Crystal, Symmetry, Theory, Hyperbolic window width [eV], Average imaginary part of the interband relative permittivity (800–2500 nm)
Ca2Ir4AlSi3, P-4m2, r²SCAN, 0.00, 37
Ir1 La3 Mg3 Pd2, #189, r²SCAN, 0.00, 41
Ca2 Ni1 Pt2, #71, r²SCAN, 0.00, 29
Mo1 Nb1 Ta4, #12, r²SCAN, 0.00, 30
Mg5Au4Ga4, I4/m, r²SCAN, 0.00, 69
Fe1 Hf2 Ta1, #123, r²SCAN, 0.00, 42
Ge3 Ni12 Ti1, #123, r²SCAN, 0.00, 59
Al1 Cu5 Ge1, #123, r²SCAN, 0.00, 21
Au3Sn2Si, C2/c, r²SCAN, 0.00, 38
Ca2AuGa, P21/m, r²SCAN, 0.00, 35
Ba2Pd6BP, R-3m, r²SCAN, 0.00, 26
C18 Sr1, #189, r²SCAN+rVV10, 0.31, 12
Ag2 In9 Sr3, #71, r²SCAN, 0.00, 44
Ga2 Li2 Pt1, #166, r²SCAN, 0.00, 16
AgGa11Sn, C2/m, r²SCAN, 0.00, 120
Mo6 Ta2 Ti1, #162, r²SCAN, 0.00, 45
Ba4 Pd3 Zn1, #25, r²SCAN, 0.00, 20
Cu4PdS4, I-42m, r²SCAN, 0.00, 29
Au1 Cu3 La2, #69, r²SCAN, 0.00, 42
As1 Pd2 Sb1 Sr1, #129, r²SCAN, 0.00, 40
Au2 Ba3 Zn2, #71, r²SCAN, 0.00, 33
Ir1 Pt2 Zn5, #139, r²SCAN, 0.00, 27
Ca1 Pt2 Zn1, #166, r²SCAN, 0.00, 41
Ga1 Pd4 Y5, #123, r²SCAN, 0.00, 28